First-principles data

* HfSnS4 [Cmmm]: AM05 (remark: doubtful) density of states within about 0.2 eV of the Fermi level 0.075 states/eV per atom
* Cd2SnSe3 [P-3m1]: DFT-LDA density of states within about 0.2 eV of the Fermi level 0.119 states/eV per atom
* TaWCo3Cu [R3m], +1% biaxial strain in the (0001) plane, other dimensions held: DFT-LDA density of states within about 0.2 eV of the Fermi level 1.326 states/eV per atom, energy relative to the unstrained cell 4.819 meV/atom, mean in-plane stress, positive in tension 6.429 GPa
* CrFeAl2Ge2 [P-4m2], +1% biaxial strain in the (100) plane: DFT (PBEsol) density of states within about 0.2 eV of the Fermi level 0.453 states/eV per atom, spin polarisation near the Fermi level -29.75 %, largest spin moment on one atom 1.830 μB, energy relative to the unstrained cell 2.247 meV/atom, mean in-plane stress, positive in tension 2.515 GPa
* WCrN [P4/nmm]: DFT (PBEsol) density of states within about 0.2 eV of the Fermi level 0.531 states/eV per atom
* MnFe2Ni3 [P2/m]: r2SCAN meta-GGA density of states within about 0.2 eV of the Fermi level 0.639 states/eV per atom, spin polarisation near the Fermi level -51.41 %, largest spin moment on one atom 3.614 μB
* CaGeSi [R3m]: PBE+D3 density of states within about 0.2 eV of the Fermi level 0.198 states/eV per atom, mean Fermi velocity 4.280 10⁵ m/s
* MoP [P-6m2]: r2SCAN meta-GGA density of states within about 0.2 eV of the Fermi level 0.360 states/eV per atom, mean Fermi velocity 6.604 10⁵ m/s
* MnCuSb [F-43m]: DFT (PBEsol) (remark: not the ground state) density of states within about 0.2 eV of the Fermi level 0.491 states/eV per atom, mean Fermi velocity 5.618 10⁵ m/s, spin polarisation near the Fermi level -32.69 %, largest spin moment on one atom 3.795 μB [experiment: ordered moment 3.9 μB (cubic, for Mn, 4.2 K)]
* HfTa3Si2Ge2 [Pm], at 3 GPa: DFT (PBE) density of states within about 0.2 eV of the Fermi level 0.550 states/eV per atom
* Au5Ag [P2/m]: r2SCAN meta-GGA density of states within about 0.2 eV of the Fermi level 0.251 states/eV per atom
* CuZn2GaSe4 [R3m], +1% biaxial strain in the (0001) plane: DFT (PBEsol) density of states within about 0.2 eV of the Fermi level 0.215 states/eV per atom, energy relative to the unstrained cell 1.659 meV/atom, mean in-plane stress, positive in tension 1.204 GPa
* GePb2C2 [R3m], at 1.5 GPa: rVV10 density of states within about 0.2 eV of the Fermi level 0.358 states/eV per atom
* tetragonal dimolybdenum nitride: DFT (PBEsol) density of states within about 0.2 eV of the Fermi level 0.688 states/eV per atom
* WMo3N4 [P-3m1]: DFT (PBE) density of states within about 0.2 eV of the Fermi level 0.373 states/eV per atom
* SrNi2Ge2 [I4/mmm]: DFT-LDA density of states within about 0.2 eV of the Fermi level 0.641 states/eV per atom
* PbSnPF [Amm2], at 2 GPa: DFT-LDA density of states within about 0.2 eV of the Fermi level 0.255 states/eV per atom, mean Fermi velocity 5.685 10⁵ m/s
* Ca2WReO6 [Fm-3m]: DFT (PBEsol) density of states within about 0.2 eV of the Fermi level 0.293 states/eV per atom
* Al2W3 [C2/m], on the lattice of Ti2W3: DFT (PBEsol) density of states within about 0.2 eV of the Fermi level 0.403 states/eV per atom
* ordered SnCdSe1.5Te0.5 [P4/mmm], on the lattice of Sn2Ge2Se3Te: DFT-LDA density of states within about 0.2 eV of the Fermi level 0.184 states/eV per atom
* BiCoS3 [P4mm], +2% uniaxial strain along [001]: DFT-LDA density of states within about 0.2 eV of the Fermi level 0.725 states/eV per atom, uniaxial stress, positive in tension 1.029 GPa
* face-centered cubic elemental thallium, +1.5% shear strain between [001] and [110]: rSCAN density of states within about 0.2 eV of the Fermi level 0.513 states/eV per atom, mean Fermi velocity 12.19 10⁵ m/s
* ordered In0.2Ga0.8As0.4Sb0.6 [R3m], +1% biaxial strain in the (0001) plane: PBE+D3 density of states within about 0.2 eV of the Fermi level 0.030 states/eV per atom
* CoNiSi4 [R-3m]: DFT (PBE) density of states within about 0.2 eV of the Fermi level 0.172 states/eV per atom
* LuIn2Ga [P4/mmm]: r2SCAN meta-GGA density of states within about 0.2 eV of the Fermi level 0.381 states/eV per atom, mean Fermi velocity 7.666 10⁵ m/s
* Ni2GeSi [Pmm2], +2% uniaxial strain along [100]: DFT (PBEsol) density of states within about 0.2 eV of the Fermi level 0.321 states/eV per atom, mean Fermi velocity 5.719 10⁵ m/s
* CsScBr2Cl [P4/mmm], +1.5% biaxial strain in the (110) plane: DFT (PBE) density of states within about 0.2 eV of the Fermi level 0.555 states/eV per atom
* tungsten mononitride [P63mc], on the lattice of NbN: BLYP density of states within about 0.2 eV of the Fermi level 0.836 states/eV per atom, mean Fermi velocity 2.998 10⁵ m/s
* PdAu6AgIn2 [P3m1], at 4 GPa: DFT (PBE) (remark: doubtful) density of states within about 0.2 eV of the Fermi level 0.333 states/eV per atom
* SnSeTe [P3m1]: rVV10 density of states within about 0.2 eV of the Fermi level 0.470 states/eV per atom, mean Fermi velocity 5.933 10⁵ m/s
* NbVW2 [P2/m]: WC density of states within about 0.2 eV of the Fermi level 0.801 states/eV per atom, mean Fermi velocity 4.842 10⁵ m/s
* ordered Hf0.4Ti0.6N [R-3m]: RPBE density of states within about 0.2 eV of the Fermi level 0.415 states/eV per atom